{"compound": "B2 AlPd", "space_group": "Pm-3m", "method": "HSE", "Poisson's ratio (Hill)": 0.344, "vL (polycrystal) [km s⁻¹]": 5.601, "polycrystalline shear wave velocity [km s⁻¹]": 2.731, "Debye temperature from elastic constants [K]": 377.2}